Calculated properties

trigonal Sc2C (space group P-3m1, trigonal), He_i center | r²SCAN | binding energy E_b of one inserted He atom -1.03 eV | relaxation volume of one He interstitial 2.7 Å^3 | change in total magnetic moment of the cell on adding one He atom 0.88 μB
cubic AgOsGd2 (space group Fm-3m, cubic), He_i center | r²SCAN | binding energy E_b of one inserted He atom -2.63 eV | relaxation volume of one He interstitial 10.1 Å^3 | change in total magnetic moment of the cell on adding one He atom -0.05 μB
orthorhombic ZrGe2 (space group Cmcm, orthorhombic), He_i center | r²SCAN | binding energy E_b of one inserted He atom -2.76 eV | relaxation volume of one He interstitial 8.3 Å^3 | change in total magnetic moment of the cell on adding one He atom 0.00 μB
cubic NbGe (space group P213, cubic), He_i center | r²SCAN (remark: in a cell of 16 atoms) | binding energy E_b of one inserted He atom -2.95 eV | relaxation volume of one He interstitial 7.1 Å^3
rhombohedral Hf3N (space group R-3c, rhombohedral), He_i center | r²SCAN (remark: in a cell of 16 atoms) | binding energy E_b of one inserted He atom -2.76 eV | relaxation volume of one He interstitial 5.0 Å^3
orthorhombic CuNiSc (space group Cmcm, orthorhombic), He_i center | r²SCAN | binding energy E_b of one inserted He atom -2.27 eV | relaxation volume of one He interstitial 6.0 Å^3 | change in total magnetic moment of the cell on adding one He atom 0.00 μB
Co8Ni3 (space group C2/m), interstitial He | r²SCAN | binding energy E_b of one inserted He atom -4.71 eV | relaxation volume of one He interstitial 8.1 Å^3 | change in total magnetic moment of the cell on adding one He atom 0.13 μB
tetragonal Cu2Ti3 (space group I4/mmm, tetragonal), He_i center | r²SCAN | binding energy E_b of one inserted He atom -2.30 eV | relaxation volume of one He interstitial 5.8 Å^3 | change in total magnetic moment of the cell on adding one He atom 0.42 μB
TaW7 (space group P4/mmm), interstitial He | r²SCAN | binding energy E_b of one inserted He atom -5.73 eV | relaxation volume of one He interstitial 6.3 Å^3 | change in total magnetic moment of the cell on adding one He atom 0.00 μB
orthorhombic Sn6PbLa3 (space group Cmmm, orthorhombic), He_i center | r²SCAN | binding energy E_b of one inserted He atom -1.29 eV | relaxation volume of one He interstitial 9.5 Å^3 | change in total magnetic moment of the cell on adding one He atom 0.00 μB
SrO2 (space group I4/mmm), interstitial He | r²SCAN (remark: in a cell of 15 atoms) | binding energy E_b of one inserted He atom -0.72 eV | relaxation volume of one He interstitial 22.8 Å^3
orthorhombic MgSiN2 (space group Pna21), interstitial He | r²SCAN | binding energy E_b of one inserted He atom -1.69 eV | relaxation volume of one He interstitial 3.2 Å^3 | change in total magnetic moment of the cell on adding one He atom 0.00 μB
orthorhombic Ni5CaAs2 (space group Immm, orthorhombic), He_i center | r²SCAN | binding energy E_b of one inserted He atom -2.04 eV | relaxation volume of one He interstitial 6.7 Å^3 | change in total magnetic moment of the cell on adding one He atom -0.41 μB
tetragonal GaTi8C4 (space group I4/m, tetragonal), He_i center | r²SCAN | binding energy E_b of one inserted He atom -2.31 eV | relaxation volume of one He interstitial 4.4 Å^3 | change in total magnetic moment of the cell on adding one He atom 0.00 μB
cubic Al3Zr3C (space group Fd-3m, cubic), He_i center | r²SCAN | binding energy E_b of one inserted He atom -2.19 eV | relaxation volume of one He interstitial 0.1 Å^3 | change in total magnetic moment of the cell on adding one He atom 0.00 μB
monoclinic Nb6C5 (space group C2/m, monoclinic), He_i center | r²SCAN (remark: with a doubt in its output) | binding energy E_b of one inserted He atom -3.35 eV